Simulation summary

r²SCAN+D3(BJ) gives WMoSe3Te [P3m1] (-2.4% biaxial strain in the (0001) plane) an electron effective mass of 0.55 electron masses.